First-principles data

formula  space group  case  theory  remark  result
CuKS  P-6m2  -  SG4  -  formation energy -0.64 eV per atom
O3S  P21/c  +2.25% biaxial strain in the (001) plane, other dimensions held  rVV10  -  calculated band gap 4.66 eV
AsRuTi  P-62m  -  HSE06  -  volume 14.7 Å³ per atom
SrNiSi  P4/nmm  -  BEEF-vdW  -  density of states within about 0.2 eV of the Fermi level 0.661 states/eV per atom
Li3O4Ta  C2/m  -  WC  -  formation energy -2.60 eV per atom
BaHfO8V2  P-3m1  -  PET-MAD-S 1.6 (machine-learned potential)  -  elastic constant C44 28.41 GPa; Poisson's ratio (Hill average) 0.310; longitudinal speed of sound in a polycrystal 4.899 km/s; transverse speed of sound in a polycrystal 2.570 km/s; elastic Debye temperature 335.2 K
GeHf2S4Se2  Cm  -  r2SCAN+D3(BJ)  -  hole mass (harmonic mean over directions) 0.370 m_e
AuGaV  P-62m  on the lattice of VIrGa  PBEsol  -  magnetic moment 0.37 μB per atom
AsGa3PSb  Imm2  -  optB88-vdW  -  calculated band gap 0.00 eV
NbNiSn  F-43m  at 4.5 GPa  OFR2  -  volume 17.0 Å³ per atom
Rh5Pb  P2/m  -  PBEsol  doubtful: it relaxed to a cell whose proportions differ from the given one's by over 8%  volume 14.9 Å³ per atom
Al2AsIn2N3  P3m1  -  TASK  -  density of states within about 0.2 eV of the Fermi level 0.128 states/eV per atom